DFT results

Task: estimate the LAK on r²SCAN geometries result for 4H-SiC (space group P6₃mc) with 1.56% of the Si atoms replaced by Ti (7.6×10²⁰ cm⁻³) (neutral dopant in a periodic supercell, quasi-cubic site with 4 C neighbors, undoped r2SCAN lattice parameters, 3m site symmetry, without SOC) (remark: not checked against measurements; another form is close in energy, and other methods may prefer it).
Answer: computed occupied–unoccupied gap of the doped cell on the sampled k-grid 2.934 eV

Q: What does HSE06 on r²SCAN+rVV10 geometries give for substitutionally doped 2H-MoS₂ (P63/mmc, Zr on Mo, site fraction 12.5%, N_Zr = 2.3×10²¹ cm⁻³) (bulk layered material, ordered neutral dopants, lattice constants fixed at pristine r2SCAN+rVV10 values, SOC neglected) (remark: not checked against measurements; its carriers are neither clearly free nor bound)?
A: The computed occupied–unoccupied gap of the doped cell on the sampled k-grid is 0.179 eV.